First-principles data

[PBEsol] SnGe5Se3S3 (Cm): mean bond length at the S site for 6-fold coordination = 2.735 angstrom
[r2SCAN] CdSn5S6 (C2/m): mean bond length at the S site for 6-fold coordination = 2.896 angstrom
[r2SCAN] La4AlSbSeS (P-1): mean bond length at the S site for 6-fold coordination = 3.061 angstrom
[r2SCAN] Sc4SnSe2S (Imma): mean bond length at the S site for 6-fold coordination = 2.763 angstrom
[r2SCAN] Zr4SeS3 (C2): mean bond length at the S site for 6-fold coordination = 2.659 angstrom, mean bond length at the Se site for 6-fold coordination = 2.690 angstrom
[r2SCAN] Mg8Sn2Se5STe4 (Pm): mean bond length at the S site for 6-fold coordination = 2.739 angstrom, mean bond length at the Se site for 6-fold coordination = 2.834 angstrom
[r2SCAN] Ca6SeS5 (C2/m): mean bond length at the S site for 6-fold coordination = 2.864 angstrom
[HSE06] Pb6Te3Se2S (Pmm2): mean bond length at the S site for 6-fold coordination = 3.091 angstrom